DFT results

Li2HfPt2Au (space group P4/mmm); r²SCAN; formation energy with respect to competing phases: 9 meV/atom; density of states at the Fermi level: 0.21 per eV per atom
ScV2MoC3H (space group R3m); r²SCAN; formation energy with respect to competing phases: 71 meV/atom; density of states at the Fermi level: 0.41 per eV per atom
Zr3Nb2WC6 (space group C2/m); r²SCAN (remark: with spin-orbit coupling); formation energy with respect to competing phases: 42 meV/atom
Bi12SiO20 (space group I-4); HSE06 (remark: with spin-orbit coupling); formation energy with respect to competing phases: 43 meV/atom
As4S6 (space group Fd-3m); r2SCAN+rVV10; formation energy with respect to competing phases: 102 meV/atom
Rb4Cu2HgO4 (space group C2/m); r2SCAN+U; formation energy with respect to competing phases: 41 meV/atom
LaIrPt2Si (space group P4mm); r²SCAN; formation energy with respect to competing phases: 51 meV/atom; density of states at the Fermi level: 0.17 per eV per atom
Al9PbBi2Sb7Te (space group R3m); r²SCAN; formation energy with respect to competing phases: 17 meV/atom
Hg2GaCl5 (space group P2/c); r2SCAN+rVV10; formation energy with respect to competing phases: 12 meV/atom
GeSiB38As38 (space group P3); HSE06; formation energy with respect to competing phases: 38 meV/atom
Ti4P3S (space group P-3m1); r²SCAN; formation energy with respect to competing phases: 45 meV/atom; density of states at the Fermi level: 0.41 per eV per atom
Ti3BeB5 (space group P-62m); r²SCAN; formation energy with respect to competing phases: 18 meV/atom; density of states at the Fermi level: 0.20 per eV per atom
Ca2AsS (space group R-3m); r²SCAN; formation energy with respect to competing phases: 165 meV/atom; density of states at the Fermi level: 0.49 per eV per atom
ZnAlAsSe (space group Pmm2); r2SCAN+rVV10; formation energy with respect to competing phases: 40 meV/atom
BiAuO2 (space group P21/m); r²SCAN (remark: with spin-orbit coupling); formation energy with respect to competing phases: 66 meV/atom
Sc3HfSi4O13N (space group C2/m); r²SCAN; formation energy with respect to competing phases: 38 meV/atom